DFT results

formula	space group	system	theory	remark	result
Ru	P63/mmc	interstitial C (C_{i}), lowest-energy site, C coordinated by 6 Ru	DFT (r2SCAN)	-	shortest C-Ru distance 2.00 Å; distance of C from the nearest ideal Ru site 1.89 Å
gaseous Ta(SH)2⁻	-	triplet, anion of: bis(sulfanyl)tantalum	ωB97X-D3(BJ)	a ground state's spin is unsure	zero-point energy 0.433 eV; lowest harmonic wavenumber 68 cm-1; highest harmonic wavenumber 2448 cm-1
the aqueous equilibrium [Pb(H2PO4)(H2O)4]⁺ ⇌ [Pb(HPO4)(H2O)3] + H2O + H⁺	-	ligand, in any protonation state: phosphate	ωB97M-V/SMD//B3LYP-D4 with no outer waters and a literature proton hydration energy	this method missed its lab check; the method's mean absolute error on like measurements is 4.1 log units	pKa at 25 °C 1.1; standard Gibbs energy of reaction at 25 °C 6.3 kJ/mol
the aqueous cleavage of the In-P bond of InCl2(H2O)-PH2 (a cluster model of InP) by HF	-	3 further explicit waters, etchant at 1 mol/L, a path on which the metal first binds the new group	PBE0-D3(BJ)/SMD//B3LYP-D4	this method missed its lab check; includes the metal's uptake of water; the metal may hold too few waters	Gibbs energy of the product complex relative to the separated reactants (25 °C) 28.3 kJ/mol
wurtzite Al0.67Sc0.33N(0001) film sandwiched between two Al(111) electrodes under short-circuit boundary conditions	-	8 cation planes thick, ordered alloy with zigzag chains of the rarer cation, fcc Al strained to fit the film, abrupt single-domain model, with 1 N added for each outermost cation at its top interface	PBEsol on r2SCAN+rVV10 geometries	not checked against measurements; an electrode reconstructed; a band edge is near the Fermi level in r2SCAN+rVV10, so carriers may spill into the film; such voltages were far off in lab checks, mostly with the wrong sign	built-in voltage (top electron barrier minus bottom, at zero displacement field) -0.09 V
the reaction CCC* → C2* + C* on Mo(110)	-	-	rev-vdW-DF2	not checked against measurements	reaction energy (each species adsorbed separately) -0.78 eV
amorphous indium-zinc oxide (1:3 In:Zn)	-	O atom (neighbours Zn at 1.98 Å (which has 4 O), Zn at 2.09 Å (4 O), In at 2.13 Å (5 O), In at 2.14 Å (5 O)), sample from quench run 3, no defects, structurally rearranged to lower energy, line broadening of 1 eV, absolute energy scale set by the measured peak of ZnO	LAK with a full core hole on r2SCAN geometries	such values missed their lab check; a learned potential made the glass	onset of the O K-edge absorption (where the cross-section reaches 0.25 Mb) 531.64 eV; centroid of the O K-edge absorption (over 528 to 548 eV) 538.49 eV; peak energy of the O K-edge absorption (1st of 4 peaks) 533.2 eV; peak energy of the O K-edge absorption (2nd of 4 peaks) 535.1 eV; peak energy of the O K-edge absorption (3rd of 4 peaks) 537.4 eV; peak energy of the O K-edge absorption (4th of 4 peaks) 543.3 eV
clean (110) surface of tungsten	-	reaction HfCp2Me2 → Hf(C5H5)2Me* + Me* (HfCp2Me2 = bis(cyclopentadienyl)dimethylhafnium) at a full inhibitor layer of butanal (bound by butanal → C4H7O* + ½ H2; 4.0 per nm²), 1.48 nm² supercell	rev-vdW-DF2//r2SCAN+rVV10	not checked against measurements; other bonds change too; the inhibitors move aside, over an unknown barrier; the top may be a constrained point on the way into the layer	transition-state energy (relative to the separated reactants) -0.14 eV; shift of the transition-state energy by the inhibitor (inhibited less uninhibited surface, each at its best site) 1.74 eV
the reaction RuHCl(CO)3* → RuCl(CO)3* + H* on Al-terminated RuAl(100)	-	-	r2SCAN+rVV10//rev-vdW-DF2	the same calculation in rev-vdW-DF2 missed its lab check; the barrier may be too low, as DFT didn't follow the whole path	activation barrier from the adsorbed reactant 0.76 eV
GaN	-	Cu replacing Ga (CuGa), charge +1, spin 3/2, about C3v symmetry, nucleus: Ga with 4 N at 1.94 to 1.95 Å, 5.51 Å from the atom with the most spin, mean of 3 alike	DD-PBE0 on HSE06 geometries	-	quadrupole coupling eQVzz/h of ⁶⁹Ga -1.53 MHz; net spin on the atom (in its Voronoi cell) -0.001 electrons
the gas-phase reaction Mo(MeCp)(CO)2(NO) + NH3 → Mo(NH2)(CO)2(NO) + MeCpH	-	-	ωB97M(2)//PBE0-D3(BJ)	not checked against measurements; the saddle lies below the separated products; the barrier from the reactants' complex may be much higher	activation enthalpy at 298 K (one step, from separated reactants) 163.5 kJ/mol
free-standing rhombohedral (R3) HfO2(111) slab with 4 cation layers	-	indexed to lattice parameters 5.1, 5.1 and 5.1 Å, clean slab, sides designated by its bulk-truncated polarization	r2SCAN on r2SCAN+rVV10 geometries	not checked against measurements	energy of the crystal that it was cut from relative to the bulk monoclinic (P21/c) phase 203.7 meV per cation
the gas-phase reaction InMeCl2 → InCl2 + Me	-	-	r2SCAN-D4//PBE0-D3(BJ)	not checked against measurements	bond dissociation enthalpy at 298 K 237.2 kJ/mol
Ir(111), with a quarter layer of O in fcc hollows (2×2)	-	Cl atom (bonded to Ir of the surface) of reacted SiMe3Cl (split into C3H9Si (on O) and Cl (on Ir)), coverage 0.98 per nm²	r2SCAN ΔSCF on r2SCAN+rVV10 geometries	its lab check passed, but had no case like this; other products may be lower	core-level Cl 2p3/2 binding energy (from the Fermi level, calibrated to one measured line) 197.03 eV
the reaction Ni(EtCp)2* → Ni(cyclo[C(CHCH3)CHCHCHCH])(EtCp)* + H* on Ni/Si-terminated NiSi(111)	-	-	RPBE//rev-vdW-DF2	-	activation barrier from the adsorbed reactant 0.81 eV; energy of the transition state relative to the gas-phase reactant 0.22 eV
wurtzite AlN(0001) film sandwiched between two Pt(111) electrodes under short-circuit boundary conditions	-	single-domain film of 10 cation layers, sharp interfaces, fcc Pt electrodes strained to the film lattice, layer 1 at the interface P points away from	r2SCAN+rVV10	not checked against measurements; an electrode reconstructed	density of states at the Fermi level in cation plane 7 8.8e-05 per eV per cation; density of states at the Fermi level in cation plane 8 0.00052 per eV per cation; density of states at the Fermi level in cation plane 9 0.0046 per eV per cation; density of states at the Fermi level in cation plane 10 0.0084 per eV per cation
SiCl3I(a) → SiCl2I(a) + Cl(a) on the Si-terminated (111) face of NiSi2	-	-	r2SCAN+rVV10//rev-vdW-DF2	the same calculation in rev-vdW-DF2 missed its lab check	activation barrier from the adsorbed reactant 1.24 eV; energy of the transition state relative to the gas-phase reactant 0.73 eV
In-Ga-Zn oxide (amorphous, 2:1:2 metal atomic ratio)	-	O atom (neighbours Zn at 1.94 Å (which has 4 O), Ga at 2.00 Å (5 O), In at 2.24 Å (5 O), In at 2.26 Å (5 O); 2.63 Å from the defect) at interstitial H (charge 0; as H on metal; nearest metals Zn at 1.7 Å, Zn at 1.8 Å, In at 2.9 Å, In at 3.3 Å and In at 3.5 Å)	DFT (r2SCAN)	a learned potential made the glass; the structure isn't a minimum in HSE06; this form is never the stable one in HSE06	isotropic ¹⁷O hyperfine coupling -23.5 MHz; principal ¹⁷O hyperfine value (smallest in size) -7.7 MHz; principal ¹⁷O hyperfine value (middle in size) -8.0 MHz; principal ¹⁷O hyperfine value (largest in size) -54.9 MHz
a-InGaZnO4 model prepared by cooling at 270 K/ps	-	O atom (bonded to 1 In, 2 Ga and 1 Zn; 3.79 Å from the defect) at an O vacancy (charge +2; the missing O was bonded to 2 In and 1 Ga; nearest metals Ga at 2.1 Å, In at 2.4 Å, In at 2.8 Å, Ga at 3.5 Å and In at 3.8 Å)	HSE06 on r2SCAN geometries	such values missed their lab check; a learned potential made the glass; includes a lasting rearrangement of the glass	quadrupole coupling C_Q of ¹⁷O -2.60 MHz
Si + La system (two neutral atoms in free space)	-	lowest of the calculated electronic states	scalar-relativistic r2SCAN	-	highest occupied orbital energy (0.25 Å apart) -3.51 eV; highest occupied orbital energy (0.3 Å apart) -3.22 eV; highest occupied orbital energy (0.35 Å apart) -2.62 eV; highest occupied orbital energy (0.4 Å apart) -2.69 eV; highest occupied orbital energy (0.45 Å apart) -3.09 eV; highest occupied orbital energy (0.5 Å apart) -4.08 eV
O2 adsorbed on Rh(111)	-	-	r2SCAN+rVV10//rev-vdW-DF2	the same calculation in rev-vdW-DF2 missed its lab check; some starts fell apart, so it may be short-lived; the slab's lower magnetic state isn't used	adsorption energy (negative if bound) -1.71 eV; formation energy (against H2O(g) and H2(g)) 3.26 eV
ordered Hf0.5Zr0.5O2	Pc	H–vacancy defect pair (H_{i}–Va_{Zr}), orthorhombic (polar), alternately stacked (001) planes of Hf and Zr, defect charge -1, C1 point symmetry	PBEsol at r2SCAN's lattice	-	bond length H-O (at the defect) 0.995 Å; distance H···O (to the nearest acceptor that the defect's H faces) 1.978 Å; bond length O-O (at the defect) 1.470 Å
gas-phase reaction SnH3(OH) → SnH3 + OH	-	-	PBE0-D3(BJ)	not checked against measurements	bond dissociation enthalpy at 298 K 364.7 kJ/mol; reaction entropy at 298 K and 1 bar 136 J/(mol K)
Mn(EtCp)2 adsorbed on α-cristobalite SiO2(101) with 4.9 single silanols per nm²	-	undissociated, 0.61 molecules/nm²	r2SCAN+rVV10	-	net Bader charge on the adsorbate 0.07 e; vacuum level shift on adsorption -0.16 eV; magnitude of the adsorbate's Hirshfeld spin moment 4.87 μB